DFT results

Compound	System	Method	Remark	Result
*OCHCC(O)O → *CHCC(O)O + *O over Ir(100)	-	harmonic transition-state theory on RPBE//rev-vdW-DF2	the barrier may be too low, as DFT didn't follow the whole path	log10(k_1/s⁻¹), forward step, T = 200 °C 2.5; log10(k_1/s⁻¹), forward step, T = 300 °C 4.4; log10(k_1/s⁻¹), forward step, T = 400 °C 5.7; log10 of the site-normalized backward rate constant in s⁻¹ at unit coverages, 300 °C 4.9
the reaction cod* → cyclo[CH2CH2CHCHCH2CHCHCH]* + H* on Rh(100)	cod: 1,5-cyclooctadiene	harmonic transition-state theory on optB88-vdW//rev-vdW-DF2	the same calculation in rev-vdW-DF2 missed its lab check on barriers	log10(k_1/s⁻¹), forward step, T = 200 °C 11.4; log10(k_1/s⁻¹), forward step, T = 300 °C 11.6; log10(k_1/s⁻¹), forward step, T = 400 °C 11.8; log10 of the site-normalized backward rate constant in s⁻¹ at unit coverages, 300 °C 6.4; log₁₀ of the surface reaction probability per collision from the gas phase at 300 °C 0.0
the reaction MoH2Cp2* → MoH2(cyclo[CCHCHCHCH])(Cp)* + H* on Mo(321) precovered with 10.8 H per nm²	1.67 nm² cell	harmonic transition-state theory on optB88-vdW//rev-vdW-DF2	the same calculation in rev-vdW-DF2 missed its lab check on clean surfaces' barriers; an adsorbate's ring lies on the surface, and has nearly left its metal; may be too fast, as any rise to the separated fragments isn't counted	log10(k_1/s⁻¹), forward step, T = 200 °C 9.6; log10(k_1/s⁻¹), forward step, T = 300 °C 10.1; log10(k_1/s⁻¹), forward step, T = 400 °C 10.5